At the DFT-r2SCAN level, La6InSn3 (Pmm2) (remark: doubtful: it relaxed to a cell whose proportions differ from the given one's by over 8%) shows a density of electronic states g(E) within roughly 0.2 eV on either side of the Fermi level of 0.940 states/eV per atom.

According to HSE12s, Rh2ZnGa (P4/mmm) (remark: without LO-TO splitting) has an ω_max(Γ) of 241 1/cm.

At the rigid-ion Morse (force field) level, ordered Mg0.2Zn0.8O (I4/mmm) (+1.5% (100) biaxial strain) shows an E_strained − E_unstrained of 4.684 meV per atom and a half-trace of the in-plane stress tensor (compression negative) of 5.347 GPa.

According to rSCAN, Al2In2P3Sb (Pmm2) (remark: doubtful: it includes the strain energy of another functional's geometry) has a ΔH_mix relative to In4P3Sb (Pmm2) and Al4P3Sb (Pmm2) of 16.58 meV per atom.

At the HISS level, Ca4S3Se (P4/mmm) (at 0.5 GPa) shows a mean atomic volume of 23.7 A^3/atom.

According to LDA+SOC, MnHfN2 (P3m1) has a density of electronic states g(E) within roughly 0.2 eV on either side of the Fermi level of 0.800 states/eV per atom.

At the PET-OMat-S (machine-learned potential) level, ordered In0.25Ga0.75Y (P4/mmm) (remark: without LO-TO splitting) shows an ω_max(Γ) of 201 1/cm.

At the r2SCAN+rVV10 level, NiSnF6 (R-3) shows a net magnetization of 0.25 μB per atom.

According to DFT (LDA), Si7C (Pmm2) (-1.2% uniaxial strain along [010]) has a computed band gap Eg of 0.00 eV.

At the PET-OMat-S (machine-learned potential) level, Ti2Co2Cu (Immm) (remark: without LO-TO splitting) shows an ω_max(Γ) of 322 1/cm.

According to DFT-r2SCAN, calcium thiosilicate (Ama2) has a one-third of the trace of the high-frequency dielectric tensor of 4.666 and a direction-averaged n(0) of 2.160.

At the DFT-HSE06 level, GdGa3O6 (R3) shows an electron effective mass of 0.30 m₀.